Computed values

With PBE+U, we obtain for Ca3IrNiO7 (space group I4mm) a maximum local spin moment of 1.400 Bohr magnetons.
Calculations on LiFeF$_4$ (space group Cmmm, No. 65) with LAK (remark: not the ground state) yield a maximum local spin moment of 4.299 Bohr magnetons.
With PBE+U, we obtain for NaKMnF$_4$ (space group I4mm, No. 107) a maximum local spin moment of 4.694 Bohr magnetons.
With PBE+U, we obtain for CsCaVF7 (space group Cmcm) a maximum local spin moment of 1.010 Bohr magnetons.
Calculations on Rb2Ni3Ge5O14 (space group P-1) with DFT (r2SCAN) yield a maximum local spin moment of 1.690 Bohr magnetons.
Calculations on ordered MnS$_{0.5}$Te$_{0.5}$ (space group Cm, No. 8) with DFT (LDA) yield a maximum local spin moment of 3.331 Bohr magnetons.
With DFT (r2SCAN), we obtain for LiCoNbO$_4$ (space group P4$_3$22, No. 95) a maximum local spin moment of 2.552 Bohr magnetons.
With DFT-PBEsol, we obtain for VCuCl$_2$F (space group C2/m, No. 12) (under 6 GPa) (remark: doubtful: it relaxed to a cell whose proportions differ from the given one's by over 8%) a maximum local spin moment of 2.240 Bohr magnetons.
With DFT-PBEsol, we obtain for cubic CaMnO$_3$ (under 5 GPa) a maximum local spin moment of 2.142 Bohr magnetons. In the lab, CaMnO3 (perovskite, Pnma) at ambient pressure shows an ordered moment of 2.7 μB (for Mn, 97% of Mn as Mn4+).
Calculations on Cs$_2$Mn$_6$O$_{13}$ (space group C2/m, No. 12) with PBE+U yield a maximum local spin moment of 3.520 Bohr magnetons.
With PW91, we obtain for HfMoTiO$_6$ (space group P3m1, No. 156) a maximum local spin moment of 1.374 Bohr magnetons.
With DFT (r2SCAN), we obtain for Sr$_2$NiTeO$_6$ (space group I4/m, No. 87) ([001] axis strained uniaxially by +0.5%) (remark: not the ground state) a maximum local spin moment of 1.667 Bohr magnetons.
With DFT-PBE, we obtain for Fe6BC (space group Pmc21) a maximum local spin moment of 2.240 Bohr magnetons.
Calculations on ZnFe$_2$HfO$_6$ (space group R3, No. 146) (+2.25% shear, axes [0001] and [11-20]) with DFT-PBE (remark: doubtful: differences from other cells or methods may come from unequal k-meshes, smearings or other settings) yield a maximum local spin moment of 3.510 Bohr magnetons.
Calculations on Co4ZrC4 (space group P42/nmc) with DFT-PBE yield a maximum local spin moment of 0.000 Bohr magnetons.
With PBE+U, we obtain for Li$_3$MgNi$_4$O$_8$ (space group R-3m, No. 166) a maximum local spin moment of 1.760 Bohr magnetons.
With DFT-PBE, we obtain for V$_3$Co (space group Pm-3n, No. 223) (fixed V$_3$Rh cell) a maximum local spin moment of 0.001 Bohr magnetons.
With hybrid DFT (HSE06), we obtain for Ba2FeNbO6 (space group P4/mmm) a maximum local spin moment of 4.233 Bohr magnetons.
With DFT-PBEsol, we obtain for ordered EuCd$_{0.5}$Zn$_{0.5}$ (space group P4/mmm, No. 123) (under 2 GPa) a maximum local spin moment of 6.552 Bohr magnetons.
Calculations on NaLiNi2O4 (space group C2/m) with DFT-PBE yield a maximum local spin moment of 0.717 Bohr magnetons.
With DFT-PBE, we obtain for Be12Fe (space group I4/mmm) (on the lattice of Be12Ti) (remark: doubtful) a maximum local spin moment of 0.295 Bohr magnetons.
With DFT-PBE, we obtain for Y$_3$Ni$_6$Al$_2$ (space group Im-3m, No. 229) a maximum local spin moment of 0.000 Bohr magnetons.
Calculations on Tl$_2$Fe$_2$O$_3$ (space group P2$_1$/c, No. 14) with PBE+U yield a maximum local spin moment of 3.670 Bohr magnetons.
Calculations on K$_3$ScV$_2$O$_8$ (space group P-3m1, No. 164) with PBE+U yield a maximum local spin moment of 0.000 Bohr magnetons.
Calculations on Cr9Ag2CuO16 (space group P-4m2) with PBE+U yield a maximum local spin moment of 3.120 Bohr magnetons.
With BLYP, we obtain for TiCr$_2$Ge$_6$ (space group C222, No. 21) ((001) plane strained biaxially by -3%) a maximum local spin moment of 1.270 Bohr magnetons, an E(ε) − E(0) of 13.65 meV/atom and a half-trace of the in-plane stress tensor (compression negative) of -5.138 GPa.
With DFT-PBEsol, we obtain for ordered MnS$_{0.5}$Se$_{0.5}$ (space group R-3m, No. 166) ((0001) plane strained biaxially by +1.5%) a maximum local spin moment of 3.935 Bohr magnetons, an E(ε) − E(0) of 2.653 meV/atom and a half-trace of the in-plane stress tensor (compression negative) of 1.916 GPa.
Calculations on Ca$_2$IrMnO$_6$ (space group P2$_1$/c, No. 14) with PBE+U yield a maximum local spin moment of 4.110 Bohr magnetons.
With DFT-PBEsol, we obtain for calcite-type manganese(II) carbonate (remark: not the ground state) a maximum local spin moment of 4.502 Bohr magnetons. In experiments on it, the ordered moment is 5 μB (calcite, for Mn).
With PBE+U, we obtain for EuFe$_2$Al$_{10}$ (space group Cmcm, No. 63) a maximum local spin moment of 6.680 Bohr magnetons.
Calculations on Rb$_2$Fe$_2$O$_3$ (space group Pnma, No. 62) with PBE+U yield a maximum local spin moment of 3.640 Bohr magnetons.
Calculations on GdAgS$_2$ (space group R3m, No. 160) with LAK yield a maximum local spin moment of 6.738 Bohr magnetons.